DFT results

Ca2MgO3 in P-3m1 by DFT (r2SCAN) -> density 3.45 g/cm³, energy above competing phases 80 meV/atom, cohesive energy 5.46 eV/atom
LiHfNiAl in F-43m, cubic by DFT (r2SCAN) -> density 8.04 g/cm³, energy above competing phases 7 meV/atom, cohesive energy 4.56 eV/atom
Nd₂PdGeRu₂O₁₂ in P312, trigonal by r2SCAN+rVV10 -> density 6.24 g/cm³, energy above competing phases 5 meV/atom
Co₂Ni₄Ge₃ in Pnma, orthorhombic by DFT (r2SCAN) -> density 9.10 g/cm³, energy above competing phases 31 meV/atom, cohesive energy 4.59 eV/atom, states at Fermi level 0.44 per eV per atom
HgAs₂ in P-3m1, trigonal by r2SCAN+rVV10 -> density 7.22 g/cm³, energy above competing phases 38 meV/atom, cohesive energy 2.25 eV/atom
ScMgNi₅ in P4/nmm, tetragonal by DFT (r2SCAN) -> density 6.63 g/cm³, energy above competing phases 178 meV/atom, cohesive energy 4.29 eV/atom, states at Fermi level 0.89 per eV per atom
TiFeOs₂ in Fm-3m, cubic by DFT (r2SCAN) -> density 14.39 g/cm³, cohesive energy 6.65 eV/atom, states at Fermi level 0.73 per eV per atom
Hf3WN6 in Pcca by DFT (r2SCAN) -> density 10.92 g/cm³, energy above competing phases 21 meV/atom, cohesive energy 7.04 eV/atom
La₃Mg₄Sb₅O₂₁ in C2, monoclinic by r2SCAN+U -> density 5.81 g/cm³, energy above competing phases 46 meV/atom
NaSc2O2(PO4) in P21/c, no spin by r2SCAN+rVV10 -> density 3.41 g/cm³, cohesive energy 6.23 eV/atom
Mo₅NiP₂ in C2, monoclinic by r2SCAN+rVV10 -> density 8.94 g/cm³, energy above competing phases 94 meV/atom, cohesive energy 5.57 eV/atom, states at Fermi level 0.73 per eV per atom
LaGaO₂ in P2₁, monoclinic by DFT (r2SCAN) -> density 5.91 g/cm³, energy above competing phases 84 meV/atom, cohesive energy 5.81 eV/atom, states at Fermi level 0.07 per eV per atom
Ba2SrFeN3 in Pm by DFT (r2SCAN) -> density 5.08 g/cm³, energy above competing phases 18 meV/atom, cohesive energy 4.30 eV/atom
La2WO5(O2) in C2/c by r2SCAN+rVV10 -> density 6.76 g/cm³, energy above competing phases 67 meV/atom, cohesive energy 6.61 eV/atom
Ni₂ZnAs₂ in I4/mmm, tetragonal by r2SCAN+rVV10 -> density 7.55 g/cm³, energy above competing phases 145 meV/atom, cohesive energy 3.66 eV/atom, states at Fermi level 0.39 per eV per atom
IrZn₂Sb in P2₁/c, monoclinic by r2SCAN+rVV10 -> density 10.31 g/cm³, energy above competing phases 106 meV/atom, cohesive energy 3.65 eV/atom, states at Fermi level 0.08 per eV per atom
LaNbO₃ in Pca2₁, orthorhombic by DFT (r2SCAN) -> density 6.55 g/cm³, energy above competing phases -1 meV/atom, cohesive energy 7.01 eV/atom
SrNiPd₄ in P-6m2, hexagonal by DFT (r2SCAN) -> density 8.80 g/cm³, energy above competing phases 75 meV/atom, cohesive energy 4.10 eV/atom, states at Fermi level 0.60 per eV per atom
ordered In₀.₅Ga₀.₅O in I4mm, tetragonal by DFT (r2SCAN) -> density 5.72 g/cm³, energy above competing phases 113 meV/atom, cohesive energy 4.31 eV/atom
Cu₂RuTe₃ in Cmc2₁, orthorhombic by r2SCAN+rVV10 -> density 8.22 g/cm³, energy above competing phases 128 meV/atom, cohesive energy 3.86 eV/atom, states at Fermi level 0.15 per eV per atom
Sc2VN3 in Immm by DFT-PBEsol -> density 5.01 g/cm³, energy above competing phases 99 meV/atom, states at Fermi level 0.41 per eV per atom
SrVO₃F in P4/nmm, tetragonal by DFT (r2SCAN) -> density 4.39 g/cm³, energy above competing phases 175 meV/atom, cohesive energy 5.65 eV/atom, states at Fermi level 0.03 per eV per atom
Mn₂FeCo in P4mm, tetragonal by DFT (r2SCAN) -> density 7.57 g/cm³, energy above competing phases 39 meV/atom, cohesive energy 4.09 eV/atom, states at Fermi level 0.37 per eV per atom
HfV₆Rh in P1, triclinic by DFT (r2SCAN) -> density 8.49 g/cm³, energy above competing phases 36 meV/atom, cohesive energy 5.19 eV/atom, states at Fermi level 0.87 per eV per atom
Mn(NO₃)₂ (manganous nitrate) in Pa-3, cubic by r2SCAN+U -> density 2.64 g/cm³, energy above competing phases -4 meV/atom [measured: Mn(NO3)2 (phase not stated): density 2.2 g/cm³]
Cs₃Cd₂VS₆ in C2/c, monoclinic by r2SCAN+rVV10 -> density 3.77 g/cm³, energy above competing phases 93 meV/atom, cohesive energy 3.50 eV/atom
CuMgOF₂ in P6₃/mmc, hexagonal by DFT (r2SCAN) -> density 3.31 g/cm³, energy above competing phases 249 meV/atom, cohesive energy 4.40 eV/atom, states at Fermi level 0.30 per eV per atom
Ru₂IrO₇ in P2₁/c, monoclinic by r2SCAN+rVV10 -> density 7.70 g/cm³, energy above competing phases 32 meV/atom, cohesive energy 5.12 eV/atom
MnTcO₃ in R-3, rhombohedral by r2SCAN+U -> density 5.89 g/cm³, energy above competing phases -12 meV/atom
Ag₂ZnSb in C2/m, monoclinic by r2SCAN+rVV10 -> density 8.75 g/cm³, energy above competing phases 35 meV/atom, cohesive energy 2.71 eV/atom, states at Fermi level 0.30 per eV per atom
In₅BiSe in P3, trigonal by r2SCAN+rVV10 -> density 7.13 g/cm³, energy above competing phases 48 meV/atom, cohesive energy 2.79 eV/atom, states at Fermi level 0.29 per eV per atom
LiMnOs₃ in P2/c, monoclinic by DFT (r2SCAN) -> density 14.39 g/cm³, energy above competing phases 63 meV/atom, cohesive energy 5.81 eV/atom, states at Fermi level 0.46 per eV per atom